Computed values

Task: estimate the r²SCAN result for a neutral O interstitial in Cs4FeO3 [P-1] (32-atom cell).
Answer: greatest distance moved by any host atom 0.463 angstrom

Task: estimate the r²SCAN result for a neutral missing Al atom (v_Al) (site 1 of 2) in Ga2AlP3 [Cm] (pure-element reservoirs, 36-atom supercell).
Answer: defect formation enthalpy ΔHf 5.33 eV

Q: What does r²SCAN-L give for Y2Pd6B [Fm-3m]?
A: The mean density of states in a window of roughly ±0.4 eV centred on EF is 0.410 states/eV per atom.

Task: estimate the MACE-MPA-0 (machine-learned potential) result for a neutral N interstitial in MnPt7Ge2Bi2 [I4/mmm] (24-atom cell, from the pure elements).
Answer: defect formation enthalpy ΔHf 2.01 eV

Q: What does GGA-PBEsol give for the (100) face of Pb3Sn2S4Se [I4mm] (6.2 Å thick film) (remark: doubtful: the cells may differ in a second way, such as a distortion that only some of them made, so their differences needn't come from the stated change)?
A: The E_vac − E_CBM is 3.99 eV.

Q: What does HSE give for Al replacing Cr (Al_Cr) (4-fold site) in Cr23C6 [Fm-3m] (1/23 substitution)?
A: The mean density of states in a window of roughly ±0.4 eV centred on EF is 0.591 states/eV per atom.

Q: What does r²SCAN give for Sn replacing Zr (Sn_Zr) (8-fold site) in Zr3GeO8 [I-42m] (1/6 substitution)?
A: The cell length a is 5.016 angstrom, the c-axis length is 10.47 angstrom, the doped-site bond distance d_avg, averaged over the 8 nearest neighbours is 2.198 angstrom and the atomic volume change ΔΩ/Ω0 is -0.297 %.

Q: What does r²SCAN+D3(BJ) give for a freestanding sheet of 2H-WS2 [P6_3/mmc] (2-layer)?
A: The energy of cleavage is 0.48 J/m^2.

Task: estimate the AM05 result for In substituting for Al in HfFePtAl [F-43m] (1 in 8) (remark: doubtful: it includes the strain energy of another functional's geometry).
Answer: substitution energy E_sub 1.09 eV

Task: estimate the HSE result for CuInS2 [Pnma].
Answer: calculated Eg 1.39 eV
Experimentally, CuInS2 (tetragonal, I-42d) has a band gap of 1.5 eV (direct).

Q: What does MACE-MPA-0 (machine-learned potential) give for BaPbSrCaTe4 [P2/m]?
A: The isotropic aggregate VS is 1.966 km/s and the Debye temperature from elastic constants is 193.9 K.

Task: estimate the r²SCAN result for a neutral S interstitial (S_i) in Hf3ZrS7Te [Pm] (supercell size: 24 atoms) (remark: doubtful: the average over energy may be far from the value at the Fermi level itself, and can even change the other way).
Answer: mean density of states in a window of roughly ±0.4 eV centred on EF 0.114 states/eV per atom

Q: What does GGA-PBEsol give for the (10-11) face of Au2Sn3 [R-3c] (8.8 Å thick film)?
A: The mean density of states in a window of roughly ±0.2 eV centred on EF is 0.393 states/eV per atom.

Task: estimate the GAM result for a neutral missing Sc atom (v_Sc) in ScHfPt4In2 [P-6m2] (supercell size: 32 atoms).
Answer: mean density of states in a window of roughly ±0.4 eV centred on EF 0.549 states/eV per atom

Task: estimate the EAM (force field) result for the (110) face of Ag9Cu [C2/m] (11.2 Å thick film).
Answer: γ_surf 1.04 J/m^2

Q: What does HSE give for Ca2GaAl2 [C2/m]?
A: The mean density of states in a window of roughly ±0.2 eV centred on EF is 0.334 states/eV per atom.

Q: What does rVV10 give for Gd substituting for Bi in tetradymite (Bi2Te2S) [R-3m] (1 in 14)?
A: The cell length a is 4.337 angstrom, the c-axis length is 30.27 angstrom, the doped-site bond distance d_avg, averaged over the 6 nearest neighbours is 2.987 angstrom and the atomic volume change ΔΩ/Ω0 is -0.024 %.

Q: What does HSE give for the (100) surface of EuZn2Sn2 [P4/nmm] (9.1 Å film)?
A: The magnetization M is 1.41 μ_B/atom.

Task: estimate the r²SCAN result for the (110) face of PdCd [P4/mmm] (10.6 Å thick film).
Answer: mean density of states in a window of roughly ±0.2 eV centred on EF 0.328 states/eV per atom

Q: What does MEAM (force field) give for Co5Pt4 [I4/mmm]?
A: The bulk modulus is 231 GPa.

Q: What does GGA-PBEsol give for a neutral missing N atom (v_N) in InN [I4/mmm] (32-atom simulation cell, -2.4% equibiaxial strain parallel to (001))?
A: The mean density of states in a window of roughly ±0.4 eV centred on EF is 0.133 states/eV per atom.

Q: What does r²SCAN give for the (100) face of KCaBrI2 [P2_1/m] (17.5 Å thick film)?
A: The calculated Eg is 4.39 eV.

Q: What does HSE give for a (001) film of ZrGe3 (about 10 Å thick)?
A: The work function Φ is 4.25 eV.

Task: estimate the GGA-PBEsol result for the (11-20) surface of SrGaSi [P-6m2] (16.6 Å film).
Answer: mean density of states in a window of roughly ±0.2 eV centred on EF 0.372 states/eV per atom